DFT results

Compound	Method	Remark	Result
amorphous In45Zn32Ge23 oxide	r²SCAN	a learned potential made the glass	static dielectric constant ε0 12.3
a-Si0.63B0.37O0.815N0.667	r²SCAN+rVV10	a learned potential made the glass	mass density ρm 2.261 g/cm^3; Young's modulus E 95.0 GPa; average cation CN 3.55; average nearest-neighbor bond length 1.603 angstrom; ΔE_form -1.89 eV per atom
a-Si0.86Zr0.14O1.797N0.135	r²SCAN+rVV10	a learned potential made the glass	mass density ρm 2.684 g/cm^3; Young's modulus E 76.6 GPa; average cation CN 4.17; average nearest-neighbor bond length 1.700 angstrom; ΔE_form -2.87 eV per atom
amorphous Si60B40 oxynitride with 48% N	r²SCAN+rVV10	a learned potential made the glass	mass density ρm 2.432 g/cm^3; Young's modulus E 122 GPa; average cation CN 3.58; average nearest-neighbor bond length 1.600 angstrom; ΔE_form -1.84 eV per atom
amorphous Hf49La27Zr24 oxide	r²SCAN+rVV10	a learned potential made the glass	mass density ρm 7.528 g/cm^3; Young's modulus E 120 GPa; average cation CN 6.54; average nearest-neighbor bond length 2.228 angstrom; ΔE_form -3.74 eV per atom
amorphous Al60Hf28Sr12 oxide	r²SCAN	a learned potential made the glass	static dielectric constant ε0 12.3
a-Ge40Te37S23	r²SCAN with HSE06's shift	a learned potential made the glass; this method failed a lab check: Tauc gap, between like materials	calculated optical gap E_opt from Tauc extrapolation 0.606 eV
amorphous 66.7TiO2-24.7Nb2O5-8.7Ta2O5 (mol%)	r²SCAN with HSE06's shift	a learned potential made the glass	calculated optical gap E_opt from Tauc extrapolation 4.15 eV; n (λ = 633 nm) 2.249
amorphous 71.6GeO2-14.7PbO-5.3La2O3-8.4TiO2 (mol%)	r²SCAN+rVV10	a learned potential made the glass	mass density ρm 4.961 g/cm^3; Young's modulus E 55.6 GPa; average cation CN 4.84; average nearest-neighbor bond length 2.031 angstrom; ΔE_form -2.04 eV per atom
amorphous Al45Si43P12 oxide	r²SCAN+rVV10	a learned potential made the glass	mass density ρm 2.542 g/cm^3; Young's modulus E 83.6 GPa; average cation CN 4.13; average nearest-neighbor bond length 1.685 angstrom; ΔE_form -2.97 eV per atom
a-Si0.67Al0.33O0.88N0.637	r²SCAN+rVV10	a learned potential made the glass	mass density ρm 2.824 g/cm^3; Young's modulus E 152 GPa; average cation CN 4.05; average nearest-neighbor bond length 1.734 angstrom; ΔE_form -2.14 eV per atom
amorphous 83.7TiO2-12.2Ta2O5-4.1Lu2O3 (mol%)	r²SCAN with HSE06's shift	a learned potential made the glass	calculated optical gap E_opt from Tauc extrapolation 4.15 eV; n (λ = 633 nm) 2.326
a-Si25As5Se70	r²SCAN with HSE06's shift	a learned potential made the glass; this method failed a lab check: Tauc gap, between like materials	calculated optical gap E_opt from Tauc extrapolation 2.32 eV
a-Ge50As19Se31	r²SCAN with HSE06's shift	a learned potential made the glass; this method failed a lab check: Tauc gap, between like materials	calculated optical gap E_opt from Tauc extrapolation 0.578 eV
amorphous 88.7Al2O3·11.3TiO2	r²SCAN	a learned potential made the glass	static dielectric constant ε0 9.74
a-Si0.65B0.27La0.08O1.238N0.391	r²SCAN+rVV10	a learned potential made the glass	mass density ρm 2.822 g/cm^3; Young's modulus E 90.4 GPa; average cation CN 3.91; average nearest-neighbor bond length 1.722 angstrom; ΔE_form -2.42 eV per atom
amorphous 75SiO2-17.5Al2O3-7.5La2O3 (mol%)	a learned potential	-	ρ_mass 2.853 g/cm^3; number density 68.86 atoms/nm³; average cation coordination 4.397
amorphous 83.5In2O3·16.5WO3	r²SCAN with HSE06's shift	a learned potential made the glass	calculated optical gap E_opt from Tauc extrapolation 2.62 eV; n (λ = 633 nm) 2.139
amorphous 54.3ZnO-21.3SiO2-18.1SnO2-6.4Ga2O3 (mol%)	r²SCAN	a learned potential made the glass	static dielectric constant ε0 10.9
amorphous Al57Y33Ta10 oxide	r²SCAN with HSE06's shift	a learned potential made the glass	calculated optical gap E_opt from Tauc extrapolation 5.28 eV; n (λ = 633 nm) 1.837
a-W62N38	r²SCAN	a learned potential made the glass	mass density ρm 15.34 g/cm^3; average coordination number Z 8.94; average nearest-neighbor bond length 2.586 angstrom; ΔE_form 0.0211 eV per atom
amorphous 73.3SnO2-22SiO2-4.7Ga2O3 (mol%)	r²SCAN with HSE06's shift	a learned potential made the glass	n (λ = 633 nm) 1.918
amorphous 37.1In2O3-14.4Ga2O3-27.3SnO2-21.2ZnO (mol%)	r²SCAN	a learned potential made the glass	static dielectric constant ε0 15.8
a-Si15Se71S14	r²SCAN	a learned potential made the glass	static dielectric constant ε0 6.44
a-Si0.84Sr0.16O0.364N0.984	r²SCAN	a learned potential made the glass	static dielectric constant ε0 8.77
a-Ge18S82	r²SCAN with HSE06's shift	a learned potential made the glass	n (λ = 1550 nm) 2.055
amorphous Si66Zr22Ba12 oxynitride with 66% N	r²SCAN with HSE06's shift	a learned potential made the glass	calculated optical gap E_opt from Tauc extrapolation 3.55 eV; n (λ = 633 nm) 2.075
amorphous Si64B36 oxide	r²SCAN	a learned potential made the glass	static dielectric constant ε0 3.58
amorphous 33.3Al2O3-40SiO2-26.7ZrO2 (mol%)	r²SCAN with HSE06's shift	a learned potential made the glass	calculated optical gap E_opt from Tauc extrapolation 5.69 eV; n (λ = 633 nm) 1.729
amorphous 81.6HfO2-11.7La2O3-6.7TiO2 (mol%)	r²SCAN+rVV10	a learned potential made the glass	mass density ρm 8.360 g/cm^3; Young's modulus E 132 GPa; average cation CN 6.49; average nearest-neighbor bond length 2.190 angstrom; ΔE_form -3.73 eV per atom
amorphous Si76Al24 oxynitride with 19% N	r²SCAN with HSE06's shift	a learned potential made the glass	calculated optical gap E_opt from Tauc extrapolation 6.00 eV; n (λ = 633 nm) 1.625
a-Ge15Si22Te24Se39	r²SCAN with HSE06's shift	a learned potential made the glass; this method failed a lab check: Tauc gap, between like materials	calculated optical gap E_opt from Tauc extrapolation 1.39 eV